crystal & system & theory & remark & result \\
\hline
Si(100)-(2×1), with one H on each dimer atom & reaction Si-H* + BCl3 → Si-BCl2* + HCl (ligand exchange on a hydrogen-ended surface), 1.18 nm² cell & ωB97M-V//r2SCAN+rVV10 & not checked against measurements & activation energy from the adsorbed state 1.74 eV; transition state energy with respect to the isolated reactants 1.42 eV; reverse reaction barrier relative to the adsorbed product state 1.07 eV; overall kinetic barrier for reaction and desorption (largest cumulative climb between any state and a later one) 1.74 eV \\
methylated amorphous SiO2 with 2.8 Si-CH3/nm² and 1.4 OH/nm² (model of SiOCH) & reaction O-H* + Ru(tmm)(CO)3 → O-Ru(CO)3(tmm·H)* (Ru(tmm)(CO)3 = tricarbonyl(trimethylenemethane)ruthenium), 1.45 nm² surface unit cell & r2SCAN+rVV10 & this method missed its lab check on barriers; one patch of a glass that a learned potential made; the saddle may be that of another motion; the slab may have a lower form & activation barrier from the adsorbed state 1.07 eV; TS energy relative to separated reactants 0.46 eV \\
fluorinated monoclinic HfO2(-111), with 18.3 F per nm² & ligand transfer F* + TiCl4 → Cl* + TiFCl3, which hands Cl to a top Hf atom (originally bonded to 5 F and 3 O; already with 1 Cl in place of as many F), 1.31 nm² cell & ωB97M-V//r2SCAN+rVV10 & r2SCAN+rVV10 missed its lab check on barriers; the saddle may be that of another motion; the starting surface has a lower form; the surface is metastable, as it has a lower form & activation energy from the adsorbed state 0.36 eV; TS energy relative to separated reactants -0.34 eV; energy barrier of the back reaction from an intermediate 0.03 eV \\
Si0.5Ge0.5(100)-(2×1) with one Cl per dimer atom & etch step (*Si)SiCl3 + HCl(g) → *SiH + SiCl4(g) (HCl breaking the last Si-Si back bond; once the site has reacted with 2 Cl2), surface unit cell of 1.22 nm² & HSE06-D3(BJ)//r2SCAN+rVV10 with a ωB97M-V cluster correction & r2SCAN+rVV10 missed its lab check on barriers; a barrierless path may exist; a higher saddle may lie on the way; includes the strain of a crowded layer; one random arrangement of the alloy; other bonds change too; the saddle covers only a later part of the step & ETS − EIS 1.13 eV; TS energy relative to separated reactants 0.04 eV \\